the aqueous cleavage of the Ga-P bond of Ga(OH)2(H2O)-PH2 (a cluster model of GaP) by H3PO4 (no further explicit waters, etchant at 1 mol/L, a path on which the metal first binds the new group) was studied in ωB97M-V/C-PCM//B3LYP-D4 (remark: this method missed its lab check; the change with temperature is unreliable; the metal has fewer neighbors than in many solids, so may react far more easily than its film; the metal may hold too few waters; ωB97M-V's barriers on metals are below measured ones), where its log10 of the Eyring rate per bond in s⁻¹ (80 °C, 1 mol/L of etchant) equals 4.5 and its log10 of the Eyring rate per bond in s⁻¹ (160 °C, 1 mol/L of etchant) equals 6.1. Within TASK on r2SCAN geometries, heavily doped InSb (F-43m) with 3.12% substitution of In by Ge ([Ge] = 4.5×10²⁰ cm⁻³) (periodic impurity array (q = 0), undoped r2SCAN+rVV10 latt. params., w/o SOC) (remark: not checked against measurements) is found to have a Fermi level above the conduction band edge (undoped host with as many electrons in rigid bands) of 0.994 eV and a density of states at the Fermi level (undoped host with as many electrons in rigid bands) of 2.8e+21 per eV per cm³. Os on Ge's site in diamond-cubic Ge (Fd-3m) (in its lowest form at each charge) was studied in DD-r2SCAN, where its lowest principal value of the elastic dipole (positive if it expands the crystal) (charge -1, Fermi level at the valence band top) equals -2.3 eV, its middle principal value of the elastic dipole (positive if it expands the crystal) (charge -1, Fermi level at the valence band top) equals -2.1 eV and its highest principal value of the elastic dipole (positive if it expands the crystal) (charge -1, Fermi level at the valence band top) equals 3.1 eV. Randomly placed Co atoms on Si sites in CoSi2 (Fm-3m) (12.1 per 100 lattice sites, or 18% of the Si sites, begun with parallel moments) was studied in PBEsol, where its shortest distance from Co to the nearest Co equals 2.23 Å, its shortest distance from Co to the nearest Si equals 2.24 Å and its shortest distance from Si to the nearest Si equals 2.60 Å. an unsupported (110) slab of rutile TiO2 (space group P42/mnm) containing 6 cation layers (p(2×1), clean surfaces, 2 substitutional Al at Ti sites with 1 O vacancy per 38 Å² cell, dopants in the surface cation layer) was studied in r2SCAN+rVV10 (remark: not checked against measurements; the k-mesh can miss a band edge), where its ionisation energy (face near the dopants) equals 7.22 eV, its ionisation energy (far face) equals 7.62 eV, its electron affinity (face near the dopants) equals 4.87 eV, its electron affinity (far face) equals 5.27 eV and its theoretical band gap (counting any surface states) equals 2.35 eV. Within G0W0@ωB97X-D3(BJ)//ωB97X-D3(BJ), gaseous PO(OMe) (name: methoxooxophosphorus) is found to have a binding energy of occupied level 7 (counted from the highest, with levels of like energy grouped) of 16.7 eV and a binding energy of occupied level 8 (counted from the highest, with levels of like energy grouped) of 19.1 eV. Within r2SCAN on HSE06 geometries, a boron-on-silicon substitution paired with a magnesium-on-silicon substitution in β-silicon nitride (charge 0, spin 1/2, about C1 symmetry, nucleus: N with 1 N at 1.44 Å, 1 Si at 1.85 Å and 1 Mg at 2.06 Å, with the most spin) (remark: in a test radical the isotropic part was over 25% off the all-electron value) is found to have an isotropic ¹⁴N hyperfine coupling a of 57.0 MHz and an axial ¹⁴N hyperfine coupling b (A∥ = a + 2b) of 38.1 MHz. Within RPBE on rescaled r2SCAN geometries, a self-supporting film (orientation (010), thickness 0.17 nm) of palladium monosilicide (#62) (conduction along [100] at 300 K, thickness of 1 atomic plane) (remark: not checked against measurements; as cut, the layer is separate chains rather than a bonded sheet; partly reconstructed from the ideal cut) is found to have a ballistic conductance per width (Fermi level shifted by -0.2 eV) of 2.46 G₀/nm, a ballistic conductance per width (Fermi level shifted by -0.1 eV) of 2.10 G₀/nm, a ballistic conductance per width (Fermi level shifted by +0.1 eV) of 1.15 G₀/nm and a ballistic conductance per width (Fermi level shifted by +0.2 eV) of 1.19 G₀/nm.